[r²SCAN] In-Ga-O in the amorphous phase (In:Ga at. ratio 1:2), O atom (bonded to 1 In and 2 Ga; 2.68 Å from the defect) at an O vacancy (charge 0; the missing O was bonded to 3 Ga; nearest metals Ga at 1.5 Å, Ga at 1.6 Å, Ga at 2.6 Å, In at 3.1 Å and Ga at 3.4 Å) (remark: not checked against measurements; a learned potential made the glass; with the core hole its sign may differ): initial-state O 1s binding-energy shift (relative to its element's mean in the defect-free film) = 0.14 eV, initial-state O 1s binding-energy shift (relative to the same atom without the defect) = -0.06 eV
[HSE06] HfO2 [Pca21], F on O's site next to Ti on Hf's site, charge -1, spin 1, on the O site with 3 Hf at a mean 2.10 Å, about C1 symmetry, nucleus: F with 1 Ti at 2.20 Å, 2 Hf at 2.20 to 2.23 Å and 1 O at 2.45 Å, part of the defect, 2.2 Å from the atom with the most spin (remark: the electron may be partly the host's own): net spin on the atom (in its Voronoi cell) = 0.035 electrons, net p spin on the atom (in its PAW sphere) = 0.002 electrons
[HISS] diamond cubic Si [#227], pair made of As at a substitutional site and interstitial F, μ_tot(q = +2) = 0 μB, μ_tot(q = +1) = 1 μB (remark: one charge is never the lowest (negative U); the pair isn't bound at some charges; such values missed their lab check): relaxation energy (charge +2, from the geometry of charge +1) = 0.29 eV, Huang Rhys factor (charge +2, from the geometry of charge +1) = 9.5, effective phonon energy (charge +2, along the +2/+1 configuration coordinate) = 30 meV, relaxation energy (charge +1, from the geometry of charge +2) = 0.14 eV, Huang Rhys factor (charge +1, from the geometry of charge +2) = 7.1, effective phonon energy (charge +1, along the +2/+1 configuration coordinate) = 19 meV
[r²SCAN-D4/SMD//B3LYP-D4 with no outer waters] aqueous conversion of [Hf(C3H6NO3)(OH)3(H2O)] (distorted octahedral, singlet, ligand bound by 1 alcohol O and 1 carboxyl O, protonated at amine N) to [Hf(C3H7NO3)(OH)4(H2O)] (octahedral, singlet, ligand bound by 1 carboxyl O, protonated at alcohol O and amine N), balanced by liquid water; ligand, in any protonation state: L-serinate (remark: not checked against measurements): standard Gibbs energy change at 25 °C = 8.4 kJ/mol
[r²SCAN] Mo [#229], cleavage fracture on a (100) plane decorated with Cr_Mo substitutional defects, Cr areal density 2.52 nm⁻², i.e. 1 per 4 in-plane primitive cells, uncharged cell, interlayer spacing 1.58 Å at the cut (remark: r2SCAN probably overstates the clean faces' magnetism): traction (at a rigid opening of 0.25 Å) = 28.9 GPa, traction (at a rigid opening of 0.45 Å) = 38.0 GPa, traction (at a rigid opening of 0.65 Å) = 40.3 GPa, traction (at a rigid opening of 0.9 Å) = 37.5 GPa, traction (at a rigid opening of 1.4 Å) = 26.2 GPa
[RPBE//rev-vdW-DF2] reaction Hdmap* → dmap* + H* on Al-terminated NiAl(100), Hdmap: 1-dimethylamino-2-propanol, dmap: 1-dimethylamino-2-propoxide (remark: not checked against measurements): reaction energy (each species adsorbed separately) = -1.43 eV
[rev-vdW-DF2] the reaction Rh(acac)(CO)2* + O* → Rh(acac)(CO)* + CO2* on Rh(100), acac: acetylacetonate: Rh-C distance in the transition state (breaking bond) = 2.23 Å, C-O distance in the transition state (forming bond) = 1.75 Å, magnitude of the transition state's imaginary frequency (rigid slab) = 421 cm-1, net Bader charge on the adsorbate in the transition state = -0.89 e, zero-point correction to the forward barrier = 0.01 eV
[HISS] a Si vacancy with added 3 H near the interface of SiO2 on Si(001) (model 2), 2.7 Å into the Si from interface 1 (remark: one site in one model; includes a wider rearrangement of the stack; not checked against measurements): passivation reaction energy (negative if exothermic) exchanging atoms with H2 molecules (Fermi level at mid-gap of Si) = -2.42 eV